tetragonal Co2YGe2 (I4/mmm, No. 139) was studied in HSE06, where its density of states within about 0.2 eV of the Fermi energy equals 0.238 states/eV per atom. Within rev-vdW-DF2, tetragonal ordered YTa0.5Nb0.5Si (P-4m2, No. 115) is found to have a density of states within about 0.2 eV of the Fermi energy of 1.042 states/eV per atom.